Relaxed structures from a DFT study of Al on Hf's site near the interface of amorphous HfO2 on amorphous Al2O3

They can include metastable forms and reference structures, such as a clean host or a free molecule. Learned potentials proposed many of the starting structures, and made any amorphous part.

A periodic cell (Al53Hf39O158, charge -1), relaxed in r2SCAN:
250
Lattice="11 0 0 0 11 0 0 0 23.3476" pbc="T T T"
O 6.636 2.705 0.001
Al 3.296 7.141 0.023
O 0.75 4.524 0.155
Hf 0.029 6.593 0.202
Hf 1.188 9.491 0.381
Hf 4.688 2.277 0.454
O 9.68 3.079 0.524
O 3.732 5.426 0.533
O 2.408 0.17 0.583
O 7.413 7.42 0.611
Hf 8.206 1.81 0.834
Al 8.169 8.987 1.044
Hf 4.635 9.908 0.955
O 10.186 8.374 1.077
O 1.773 7.568 1.159
O 4.472 7.776 1.29
O 8.691 10.93 1.439
O 7.452 5.031 1.574
O 6.463 9.793 1.613
O 0.989 1.943 1.709
Hf 5.327 5.784 1.864
O 4.46 1.162 2.046
O 5.064 3.744 1.966
O 10.2 5.723 2.017
Hf 0.078 3.793 2.133
O 1.025 9.77 2.429
O 3.566 9.916 2.645
Hf 2.38 0.677 2.749
O 7.125 1.72 2.668
O 1.65 4.405 3.038
O 8.452 8.914 3.003
Hf 2.856 8.029 3.064
Hf 10.62 8.236 3.084
Hf 7.468 10.775 3.207
Hf 8.407 5.26 3.311
O 3.873 6.303 3.32
O 9.533 3.487 3.499
O 6.548 6.423 3.514
Hf 5.282 2.603 3.672
O 1.179 7.131 3.716
O 3.464 1.822 4.141
O 9.405 6.937 4.199
O 7.085 3.955 4.307
O 1.254 0.827 4.427
O 8.935 0.5 4.481
O 4.492 4.229 4.589
Hf 2.58 5.185 4.584
O 6.337 9.735 4.592
Hf 7.45 7.93 4.668
O 10.746 9.121 4.92
Hf 8.36 2.466 5.007
O 3.176 8.542 4.964
O 6.393 1.638 5.238
Hf 10.75 0.067 5.447
O 1.881 3.529 5.562
Hf 5.703 5.56 5.605
O 7.731 6.046 5.735
O 5.747 7.596 5.832
Hf 4.642 9.296 5.97
O 4.148 0.268 6.084
Hf 2.593 1.632 6.077
O 10.264 2.048 6.139
O 10.063 5.109 6.126
O 1.33 6.069 6.061
Hf 10.53 7.199 6.066
O 8.53 8.639 6.17
O 3.811 5.862 6.472
O 1.399 0.022 6.82
O 8.125 3.183 6.869
O 4.289 2.823 7.004
Hf 0.639 4.158 7.016
Hf 5.631 1.255 7.178
O 0.914 8.221 7.311
O 9.895 10.609 7.393
O 7.719 0.83 7.52
O 6.267 5.002 7.495
Hf 8.413 5.116 7.452
Hf 2.561 6.968 7.645
Hf 7.916 9.839 7.569
O 5.876 10.12 7.644
O 1.572 2.436 7.833
O 9.564 6.966 7.835
O 3.701 8.709 7.819
Hf 9.425 1.806 8.045
O 10.068 3.813 8.404
O 1.487 5.363 8.413
Hf 0.639 9.945 8.352
Hf 4.85 4.052 8.582
O 3.856 0.799 8.674
O 5.984 2.392 8.907
O 4.103 5.92 9.288
O 10.982 0.819 9.36
O 8.378 9.248 9.368
Hf 4.27 9.934 9.402
O 8.371 5.489 9.515
Hf 2.203 1.671 9.603
O 3.165 3.53 9.685
O 2.115 10.345 9.743
Hf 9.416 7.34 9.85
O 2.231 7.331 9.946
O 10.982 8.688 9.915
O 8.849 2.19 9.969
O 5.781 8.464 10.006
Hf 2.17 5.247 10.297
O 5.851 10.961 10.398
Hf 9.566 4.056 10.495
O 0.765 3.805 10.556
O 5.598 4.008 10.783
Hf 5.59 1.919 10.856
Hf 4.519 7.151 10.86
O 10.521 6.061 10.996
Hf 7.234 9.614 11.057
O 3.712 1.515 11.249
O 3.635 8.977 11.238
Hf 10.178 0.848 11.273
Hf 1.513 8.9 11.345
O 8.361 7.873 11.488
O 1.272 1.459 11.576
O 8.236 0.282 11.759
O 8.236 4.443 12.028
Al 6.505 4.77 12.04
O 3.206 5.956 12.018
O 6.126 6.514 12.022
O 10.141 2.697 12.099
O 10.964 10.123 12.102
Al 0.846 3.181 12.221
Al 2.731 1.222 12.722
O 6.455 2.089 12.686
Al 10.737 6.279 12.756
O 1.11 7.454 12.828
Al 7.475 7.338 12.975
O 6.83 9.105 13
O 0.615 4.773 13.104
O 2.111 10.474 13.209
Al 8.111 1.345 13.314
O 2.216 2.911 13.361
O 9.063 6.337 13.552
Al 2.739 6.621 13.635
O 4.229 0.663 13.664
O 9.806 0.736 13.689
O 6.577 4.622 13.837
Al 0.318 10.675 13.873
Al 8.364 4.554 13.955
O 3.526 8.213 14.01
Al 5.614 1.567 14.195
O 8.62 2.821 14.288
Al 3.555 10.032 14.261
O 7.013 0.493 14.52
O 4.365 5.9 14.504
Al 1.507 4.081 14.678
O 6.75 7.309 14.748
Al 6.829 9.732 14.664
O 0.844 1.199 14.907
Al 10.198 2.111 14.925
Al 4.892 7.563 15.037
Al 5.396 4.65 15.125
O 1.937 5.833 15.07
O 10.814 9.635 15.217
O 5.175 9.515 15.296
O 5.222 2.853 15.363
O 10.82 3.801 15.35
O 8.215 9.189 15.622
O 8.409 5.207 15.796
O 3.033 10.783 15.783
Al 8.196 7.311 15.906
Al 2.185 1.333 16.048
O 2.395 3.193 15.992
O 9.973 7.079 16.209
O 9.606 1.208 16.331
Al 10.226 5.175 16.432
Al 9.313 10.41 16.37
Al 0.051 8.455 16.51
O 4.338 7.397 16.71
Al 2.241 6.239 16.812
O 5.86 4.904 16.884
Al 4.362 10.307 16.988
Al 5.494 2.435 17.132
O 1.624 7.913 17.143
O 5.259 0.771 17.206
Al 7.645 4.645 17.336
O 0.707 5.487 17.349
O 7.239 2.844 17.362
O 7.375 7.217 17.517
Al 8.485 1.635 17.592
O 10.346 9.698 17.647
O 8.015 10.949 17.66
O 2.488 1.548 17.754
Al 2.545 3.386 17.787
Al 5.634 7.664 17.847
O 9.57 4.356 17.927
O 3.2 5.188 17.889
O 5.568 9.388 18.064
O 2.986 10.069 18.2
O 4.417 3.185 18.417
Al 4.915 5.005 18.463
Al 2.143 8.653 18.674
Al 6.942 10.201 18.804
O 1.174 3.538 18.953
Al 0.15 5.038 19.032
O 7.617 5.128 19.071
O 9.117 2.05 19.153
O 5.347 6.602 19.195
Al 2.704 0.503 19.254
Al 8.012 6.971 19.314
Al 10.7 10.376 19.266
O 9.745 6.847 19.477
O 0.873 0.631 19.567
Al 8.813 3.841 19.601
O 7.678 8.833 19.642
O 0.699 8.981 19.648
O 1.143 6.251 19.925
O 3.08 7.919 19.94
O 6.722 0.437 20.125
Al 1.026 2.306 20.216
O 2.781 1.993 20.285
O 5.373 4.453 20.292
Al 4.007 3.217 20.402
Al 0.022 7.546 20.416
O 9.47 10.777 20.443
O 10.273 4.233 20.539
O 3.806 10.642 20.534
Al 8.286 1.286 20.571
Al 2.698 6.308 20.776
O 7.851 3.065 20.899
Al 5.728 6.091 21.019
O 2.987 4.527 21.117
O 7.295 6.937 21.058
Al 3.985 8.889 21.16
Al 5.294 0.314 21.272
O 5.099 2.262 21.436
Al 7.279 8.671 21.393
O 5.668 9.358 21.594
Al 6.41 3.511 21.716
O 4.32 6.958 21.724
O 0.489 2.427 21.918
O 0.06 8.075 22.105
Al 9.54 10.62 22.215
O 8.507 1.041 22.33
Al 10.372 3.881 22.358
O 1.931 6.344 22.406
O 6.378 5.131 22.485
O 8.39 9.35 22.571
O 9.454 5.526 22.711
O 3.106 8.957 22.78
Al 2.494 4.554 22.897
O 0.109 10.973 22.906
O 5.122 0.4 23.032
O 2.821 2.792 23.237
Al 1.332 1.54 23.31
Al 7.803 5.852 23.339

A periodic cell (Al53Hf39O158, charge +1), relaxed in r2SCAN:
250
Lattice="11 0 0 0 11 0 0 0 23.3476" pbc="T T T"
Al 3.297 7.124 0.017
O 0.746 4.52 0.155
Hf 0.033 6.594 0.191
Hf 1.21 9.482 0.385
Hf 4.695 2.276 0.453
O 9.666 3.093 0.522
O 3.715 5.409 0.545
O 7.553 7.479 0.546
O 2.421 0.164 0.597
Hf 8.22 1.794 0.815
Hf 4.678 9.876 0.932
O 10.216 8.42 1.087
Al 8.267 9.071 1.072
O 1.782 7.549 1.16
O 4.508 7.75 1.264
O 7.409 5.214 1.485
O 8.727 10.929 1.46
O 6.501 9.793 1.612
O 0.99 1.933 1.712
Hf 5.259 5.769 1.907
O 5.099 3.744 1.961
O 10.198 5.748 2.004
O 4.463 1.195 2.065
Hf 0.093 3.783 2.115
O 1.094 9.722 2.46
O 3.624 9.918 2.629
Hf 2.401 0.669 2.748
O 7.137 1.727 2.663
O 1.657 4.406 3.024
O 8.466 8.922 3.017
Hf 2.843 8.07 3.065
Hf 10.627 8.216 3.092
Hf 8.418 5.29 3.238
Hf 7.469 10.791 3.226
O 3.853 6.334 3.342
O 9.529 3.517 3.466
O 6.555 6.43 3.526
Hf 5.281 2.603 3.675
O 1.188 7.107 3.72
O 3.463 1.833 4.15
O 9.376 6.918 4.2
O 7.112 3.999 4.286
O 1.259 0.821 4.429
O 8.938 0.529 4.487
O 4.489 4.248 4.568
Hf 2.545 5.213 4.58
O 6.345 9.754 4.61
Hf 7.433 7.943 4.67
O 10.735 9.121 4.909
Hf 8.368 2.505 4.996
O 3.142 8.583 4.966
O 6.398 1.67 5.239
Hf 10.743 0.073 5.442
O 1.866 3.542 5.56
Hf 5.679 5.572 5.611
O 7.697 6.104 5.819
O 5.715 7.609 5.813
Hf 4.621 9.311 5.981
O 4.149 0.287 6.087
Hf 2.586 1.647 6.071
O 10.267 2.075 6.147
O 10.005 5.107 6.134
O 1.267 6.073 6.054
Hf 10.453 7.209 6.091
O 8.539 8.639 6.174
O 3.771 5.889 6.437
O 1.396 0.037 6.829
O 8.098 3.18 6.875
O 4.276 2.839 7.016
Hf 0.594 4.145 7
Hf 5.629 1.268 7.187
O 0.858 8.234 7.303
O 9.889 10.622 7.39
O 7.701 0.823 7.55
O 6.219 5.017 7.516
Hf 8.372 5.107 7.492
Hf 2.503 6.973 7.609
Hf 7.912 9.834 7.583
O 5.862 10.114 7.652
O 1.568 2.436 7.832
O 3.667 8.705 7.811
O 9.529 6.954 7.865
Hf 9.41 1.802 8.047
O 10.04 3.813 8.412
O 1.478 5.34 8.389
Hf 0.643 9.962 8.355
Hf 4.811 4.059 8.609
O 3.86 0.793 8.683
O 5.965 2.41 8.917
O 4.021 5.982 9.293
O 10.988 0.819 9.36
O 8.394 9.251 9.382
Hf 4.276 9.909 9.391
Hf 2.198 1.67 9.618
O 8.347 5.483 9.553
O 3.13 3.554 9.697
O 2.121 10.341 9.759
Hf 9.394 7.319 9.874
O 2.007 7.358 9.883
O 10.969 8.694 9.939
O 8.852 2.172 9.98
O 5.816 8.451 10.002
Hf 2.091 5.267 10.299
O 5.831 10.948 10.427
O 0.749 3.772 10.546
Hf 9.562 4.036 10.511
O 5.571 4.033 10.789
Hf 5.582 1.91 10.86
Hf 4.636 7.088 10.881
O 10.545 6.043 10.989
Hf 7.245 9.621 11.077
O 3.702 1.529 11.247
O 3.625 8.854 11.166
Hf 10.17 0.854 11.28
Hf 1.504 8.912 11.374
O 8.384 7.882 11.515
O 1.269 1.446 11.583
O 8.227 0.289 11.768
O 8.248 4.413 12.047
O 3.184 6.014 11.968
O 6.188 6.479 12.04
O 10.146 2.694 12.115
Al 6.521 4.719 12.068
O 10.955 10.118 12.097
Al 0.854 3.17 12.224
Al 2.73 1.217 12.726
O 6.446 2.107 12.686
Al 10.742 6.27 12.761
O 1.101 7.458 12.835
Al 7.506 7.33 13.002
O 6.821 9.09 13.005
O 0.651 4.777 13.082
O 2.117 10.446 13.183
Al 8.107 1.344 13.326
O 2.224 2.903 13.361
O 9.077 6.317 13.555
Al 2.735 6.627 13.625
O 4.226 0.652 13.656
O 9.806 0.727 13.683
O 6.587 4.606 13.859
Al 0.315 10.668 13.877
Al 8.373 4.54 13.982
O 3.537 8.208 13.995
Al 5.604 1.568 14.194
O 8.618 2.806 14.304
Al 3.56 10.022 14.262
O 7 0.491 14.515
O 4.369 5.889 14.47
Al 1.518 4.076 14.675
Al 6.826 9.731 14.668
O 6.76 7.293 14.754
O 0.85 1.188 14.893
Al 10.201 2.102 14.925
Al 4.9 7.553 15.027
Al 5.393 4.643 15.131
O 1.948 5.827 15.065
O 10.816 9.623 15.211
O 10.821 3.802 15.329
O 5.173 9.506 15.296
O 5.213 2.846 15.369
O 8.215 9.182 15.618
O 8.415 5.196 15.804
O 3.031 10.774 15.778
Al 8.204 7.307 15.915
Al 2.183 1.323 16.045
O 2.391 3.182 15.994
O 9.981 7.068 16.204
O 9.61 1.192 16.329
Al 10.229 5.17 16.428
Al 9.316 10.396 16.368
Al 0.061 8.442 16.502
O 4.356 7.369 16.7
Al 2.244 6.23 16.81
O 5.862 4.897 16.89
Al 4.36 10.295 16.984
Al 5.495 2.43 17.134
O 1.633 7.902 17.137
O 5.251 0.764 17.214
Al 7.645 4.642 17.343
O 0.71 5.47 17.346
O 7.24 2.837 17.377
O 7.391 7.202 17.523
Al 8.486 1.62 17.588
O 10.349 9.677 17.639
O 8.015 10.932 17.666
O 2.488 1.532 17.755
Al 2.551 3.378 17.784
Al 5.649 7.654 17.837
O 9.569 4.351 17.931
O 3.2 5.189 17.896
O 5.569 9.376 18.051
O 2.991 10.056 18.199
O 4.403 3.172 18.406
Al 4.911 4.999 18.461
Al 2.152 8.636 18.669
Al 6.936 10.183 18.803
O 1.185 3.524 18.953
Al 0.162 5.019 19.031
O 9.13 2.026 19.149
O 7.634 5.124 19.093
O 5.389 6.601 19.202
Al 10.711 10.36 19.246
Al 2.707 0.486 19.257
Al 8.011 6.961 19.326
O 9.734 6.86 19.498
O 0.872 0.622 19.56
Al 8.825 3.815 19.599
O 0.713 8.973 19.646
O 7.625 8.792 19.662
O 1.137 6.242 19.924
O 3.092 7.898 19.932
O 6.726 0.403 20.14
Al 1.026 2.294 20.217
O 2.781 1.971 20.292
O 5.364 4.438 20.258
Al 4.001 3.203 20.39
Al 0.026 7.545 20.417
O 9.469 10.738 20.419
O 10.283 4.209 20.53
O 3.815 10.62 20.536
Al 8.291 1.262 20.561
Al 2.693 6.293 20.769
O 7.851 3.039 20.887
Al 5.716 6.074 21.001
O 2.988 4.513 21.118
O 7.318 6.92 21.164
Al 3.982 8.87 21.162
Al 5.291 0.309 21.28
O 5.097 2.249 21.43
Al 7.27 8.682 21.414
Al 6.41 3.483 21.697
O 4.317 6.94 21.722
O 5.656 9.341 21.655
O 0.495 2.419 21.923
O 0.06 8.083 22.109
Al 9.586 10.607 22.183
O 8.546 1.025 22.32
Al 10.378 3.873 22.348
O 6.348 5.099 22.444
O 1.926 6.334 22.401
O 8.399 9.37 22.574
O 9.472 5.526 22.675
O 3.103 8.941 22.781
Al 2.488 4.539 22.892
O 0.138 10.965 22.897
O 5.136 0.403 23.043
Al 7.788 5.913 23.147
O 2.825 2.783 23.242
Al 1.345 1.529 23.308
O 6.652 2.701 23.344

A periodic cell (Al53Hf39O158, charge +1), relaxed in r2SCAN:
250
Lattice="11 0 0 0 11 0 0 0 23.3476" pbc="T T T"
Al 1.374 1.639 0.003
Al 3.273 7.159 0.033
O 0.743 4.571 0.177
Hf 10.978 6.603 0.326
Hf 4.736 2.22 0.451
O 9.698 3.107 0.529
Hf 1.412 9.692 0.467
O 2.55 0.343 0.604
O 3.584 5.474 0.637
Hf 8.293 1.767 0.77
Hf 4.787 9.768 0.908
O 4.737 7.683 1.066
O 1.721 7.681 1.177
O 9.873 8.248 1.196
Al 8.345 9.36 1.214
O 7.346 5.795 1.355
O 8.849 0.027 1.608
O 6.603 9.772 1.637
O 1.091 2.027 1.785
O 5.193 3.777 1.838
O 10.131 5.659 1.948
Hf 5.113 5.824 2.04
O 4.565 1.23 2.14
Hf 0.084 3.81 2.173
O 0.98 9.839 2.481
O 3.538 9.89 2.476
O 7.158 1.81 2.571
Hf 2.515 0.829 2.795
O 1.6 4.573 3.059
Hf 8.367 5.42 3.154
Hf 10.458 8.519 3.173
O 8.407 9.125 3.177
O 3.648 6.576 3.316
Hf 2.574 8.241 3.252
Hf 7.415 10.977 3.416
O 9.521 3.622 3.485
Hf 5.368 2.713 3.61
O 6.48 6.48 3.568
O 0.898 7.314 3.834
O 9.276 6.999 4.113
O 3.523 2.016 4.152
O 7.11 4.056 4.224
O 4.551 4.475 4.349
O 8.986 0.657 4.504
O 1.372 0.865 4.463
Hf 2.591 5.223 4.625
Hf 7.372 8.007 4.717
O 6.264 9.824 4.65
Hf 8.427 2.63 5.004
O 10.647 9.275 5.027
O 6.492 1.637 5.088
O 3.024 8.788 5.061
Hf 10.809 0.215 5.506
O 1.896 3.576 5.561
Hf 5.701 5.63 5.666
O 7.681 6.176 5.829
O 5.636 7.655 5.812
O 4.197 0.365 6.031
Hf 10.561 7.235 6.041
Hf 4.603 9.38 6.046
Hf 2.65 1.715 6.128
O 10.047 5.168 6.105
O 1.336 6.108 6.066
O 10.32 2.187 6.167
O 8.462 8.701 6.199
O 3.792 5.885 6.467
O 1.421 0.098 6.863
O 4.376 2.917 6.929
O 8.096 3.262 6.858
Hf 0.615 4.187 7.011
Hf 5.671 1.317 7.153
O 0.92 8.257 7.304
O 9.898 10.696 7.405
O 7.723 0.897 7.477
Hf 8.41 5.2 7.476
O 6.264 5.063 7.553
Hf 7.922 9.907 7.6
O 5.869 10.191 7.648
Hf 2.549 6.998 7.693
O 1.608 2.511 7.83
O 9.595 7.014 7.826
O 3.691 8.75 7.859
Hf 9.414 1.865 8.069
O 10.056 3.862 8.408
O 1.466 5.389 8.42
Hf 0.635 9.982 8.367
O 3.829 0.85 8.613
Hf 4.867 4.083 8.625
O 5.977 2.393 8.904
O 4.089 5.946 9.283
O 10.985 0.878 9.358
O 8.395 9.283 9.382
Hf 4.256 9.997 9.428
O 8.38 5.538 9.528
Hf 2.183 1.702 9.609
O 3.171 3.553 9.696
O 2.11 10.387 9.75
Hf 9.433 7.37 9.854
O 10.996 8.716 9.909
O 8.828 2.221 9.964
O 2.231 7.351 9.95
O 5.763 8.495 9.997
Hf 2.155 5.254 10.307
O 5.858 10.987 10.38
Hf 9.567 4.083 10.508
O 0.769 3.791 10.551
O 5.604 4.013 10.766
Hf 5.584 1.924 10.864
Hf 4.5 7.184 10.856
O 10.53 6.07 11.004
Hf 7.223 9.618 11.058
O 3.703 1.492 11.232
O 3.627 9.012 11.245
Hf 10.168 0.853 11.28
Hf 1.51 8.913 11.367
O 8.362 7.883 11.485
O 1.262 1.451 11.585
O 8.223 0.289 11.749
O 8.223 4.452 12.027
Al 6.488 4.781 12.036
O 3.202 5.956 12.009
O 6.109 6.518 12.001
O 10.13 2.705 12.094
O 10.949 10.12 12.091
Al 0.839 3.173 12.224
Al 2.722 1.196 12.715
O 6.434 2.066 12.693
Al 10.731 6.277 12.772
O 1.105 7.452 12.839
Al 7.454 7.335 12.95
O 6.8 9.096 12.987
O 0.612 4.766 13.101
O 2.099 10.437 13.196
Al 8.091 1.315 13.317
O 2.209 2.885 13.364
O 9.041 6.338 13.572
Al 2.728 6.586 13.636
O 4.212 0.626 13.661
O 9.799 0.717 13.667
O 6.556 4.594 13.826
Al 8.342 4.516 13.937
Al 0.307 10.647 13.862
O 3.524 8.174 14.011
Al 5.598 1.526 14.196
O 8.599 2.787 14.288
Al 3.543 9.992 14.254
O 6.998 0.456 14.52
O 4.349 5.852 14.513
Al 1.507 4.031 14.679
O 6.73 7.27 14.708
Al 6.817 9.694 14.66
O 0.826 1.148 14.915
Al 10.177 2.061 14.924
Al 4.886 7.515 15.034
Al 5.385 4.602 15.123
O 1.929 5.781 15.07
O 10.811 9.579 15.192
O 10.815 3.74 15.328
O 5.173 9.464 15.316
O 5.226 2.807 15.373
O 8.225 9.128 15.573
O 8.397 5.147 15.784
Al 8.218 7.233 15.798
O 3.025 10.726 15.783
O 2.392 3.136 15.999
Al 2.169 1.27 16.05
O 9.989 7.003 16.167
O 9.555 1.119 16.305
Al 9.329 10.32 16.342
Al 10.216 5.101 16.401
Al 0.068 8.379 16.46
O 4.344 7.332 16.72
Al 2.226 6.155 16.811
O 5.87 4.839 16.894
Al 4.366 10.246 16.979
Al 5.477 2.367 17.135
O 1.623 7.829 17.125
O 5.258 0.705 17.209
Al 7.646 4.524 17.311
O 0.693 5.382 17.334
O 7.232 2.742 17.421
O 7.37 7.193 17.414
Al 8.473 1.505 17.607
O 10.373 9.612 17.622
O 8.042 10.804 17.71
O 2.45 1.47 17.763
Al 2.548 3.309 17.786
Al 5.638 7.616 17.828
O 9.54 4.22 17.884
O 3.196 5.157 17.928
O 5.569 9.325 18.096
O 2.988 10.001 18.197
O 4.379 3.117 18.385
Al 4.917 4.95 18.465
Al 2.156 8.576 18.64
Al 6.972 10.049 18.846
O 1.17 3.442 18.956
Al 0.13 4.901 18.987
O 9.192 1.891 19.15
O 7.622 5.059 19.074
Al 7.996 6.869 19.081
O 5.517 6.578 19.236
Al 10.717 10.274 19.246
Al 2.706 0.434 19.254
O 9.702 6.706 19.254
O 0.876 0.521 19.629
Al 8.809 3.697 19.554
O 0.689 8.844 19.622
O 7.608 8.579 19.719
O 1.104 6.13 19.897
O 3.084 7.839 19.913
O 6.778 0.256 20.193
Al 1.017 2.221 20.225
O 5.284 4.406 20.226
Al 10.937 7.386 20.198
O 2.763 1.923 20.3
Al 3.939 3.184 20.414
O 9.47 10.567 20.443
O 10.222 4.173 20.509
O 3.818 10.566 20.528
Al 8.36 1.118 20.577
O 7.818 2.889 20.796
Al 2.635 6.273 20.789
Al 5.678 6.018 21.055
Al 3.987 8.82 21.142
O 2.939 4.511 21.177
Al 5.292 0.237 21.282
O 5.056 2.16 21.386
Al 7.289 8.684 21.484
Al 6.395 3.32 21.618
O 4.265 6.892 21.72
O 7.206 6.943 21.666
O 5.651 9.297 21.663
O 0.545 2.49 21.928
O 10.459 7.732 21.911
O 0.038 9.043 22.232
Al 9.755 10.464 22.224
O 8.7 0.936 22.321
Al 10.399 3.894 22.341
O 6.306 4.889 22.373
O 1.839 6.478 22.396
O 9.444 5.487 22.675
O 8.337 9.36 22.733
O 3.167 8.978 22.802
Al 2.471 4.565 22.94
Al 7.722 5.769 22.971
O 0.203 0.162 23.086
O 5.184 0.336 23.056
O 6.689 2.57 23.264
O 2.878 2.842 23.28
